DFT results

AlCr4Se8 [F-43m] | r²SCAN | vibrational Helmholtz free energy at 50 K 32 meV atom⁻¹ | vibrational Helmholtz free energy at 100 K 28 meV atom⁻¹ | vibrational Helmholtz free energy at 200 K 9 meV atom⁻¹ | vibrational Helmholtz free energy at 298 K -20 meV atom⁻¹ | vibrational Helmholtz free energy at 600 K -153 meV atom⁻¹ | vibrational Helmholtz free energy at 1000 K -389 meV atom⁻¹
tetragonal Rb2TeBr6 [I4/m], holes | r²SCAN + spin-orbit coupling | Seebeck coefficient S at T = 300 K and doping concentration 1e+18 cm⁻³ 682 μV/K | Seebeck coefficient S at T = 300 K and doping concentration 1e+19 cm⁻³ 484 μV/K | Seebeck coefficient S at T = 300 K and doping concentration 1e+20 cm⁻³ 287 μV/K | Seebeck coefficient S at T = 300 K and doping concentration 1e+21 cm⁻³ 96 μV/K
CaAgSb [Pnma] | r²SCAN | calcium phonon band centre 157 1/cm | silver phonon band centre 74 1/cm | antimony phonon band centre 110 1/cm
rhombohedral ordered Hf0.75Ti0.25N [R-3m] | r²SCAN | vibrational Helmholtz free energy at 50 K 61 meV atom⁻¹ | vibrational Helmholtz free energy at 100 K 60 meV atom⁻¹ | vibrational Helmholtz free energy at 200 K 49 meV atom⁻¹ | vibrational Helmholtz free energy at 298 K 31 meV atom⁻¹ | vibrational Helmholtz free energy at 600 K -61 meV atom⁻¹ | vibrational Helmholtz free energy at 1000 K -239 meV atom⁻¹
cubic Rh2ZnTe4 [Fd-3m] | HSE | ε_∞ 14.9 | optical refractive index 3.86 | birefringence 0.000 | reflectivity below the band gap 0.346 | high-frequency polarizability α_∞ 34.2 Å³ per formula unit
tetragonal Nb2LaRb2O7Cl [P4/mmm] | r²SCAN | energy above the hull (EAH) 19 meV atom⁻¹ | crystal binding energy relative to isolated atoms 5.99 eV/atom | mass density 4.69 g/cm3
trigonal IrRuSrO6 [P312] | r²SCAN | closest Ru–O contact distance 1.94 Å | closest Ir–O contact distance 1.95 Å | closest Sr–O contact distance 2.54 Å
orthorhombic gallium antimonate [Cmmm], at 300 K | r²SCAN | median group velocity of heat-carrying phonons along the direction of lowest thermal conductivity 2.7 km/s | median lifetime of phonons carrying heat along the worst-conducting direction 13 ps
cubic calcium indate [Fd-3m] | r²SCAN | ε_∞ 3.71 | ionic contribution to the dielectric constant 5.59 | optical refractive index 1.93 | birefringence 0.000 | reflectivity below the band gap 0.100 | high-frequency polarizability α_∞ 11.3 Å³ per formula unit
RbKHg2As2 [P-3m1], at 300 K | r²SCAN+rVV10 | median group velocity of heat-carrying phonons along the direction of highest thermal conductivity 1.4 km/s | median relaxation time of heat-carrying phonons along the highest-κ direction 7.9 ps
orthorhombic Cd2MgSe3 [Imm2], hole transport | HSE06 + spin-orbit coupling | Seebeck coefficient S at T = 300 K and doping concentration 1e+18 cm⁻³ 519 μV/K | Seebeck coefficient S at T = 300 K and doping concentration 1e+19 cm⁻³ 326 μV/K | Seebeck coefficient S at T = 300 K and doping concentration 1e+20 cm⁻³ 157 μV/K | Seebeck coefficient S at T = 300 K and doping concentration 1e+21 cm⁻³ 55 μV/K
orthorhombic InB4O7 [Pmn2_1] | r²SCAN and HSE06 | maximum polar LO phonon wavenumber 1320 1/cm